Crystal; Method; Remark; E_TS − E_IS, with the reactants adsorbed separately as the initial state [eV]
CH2C(O)CHCC* + O* → CHC(O)CHCC* + OH* on Rh(100); r²SCAN+rVV10//rev-vdW-DF2; "the same calculation in rev-vdW-DF2 missed its lab check; the barrier may be too low, as DFT didn't follow the whole path"; 1.50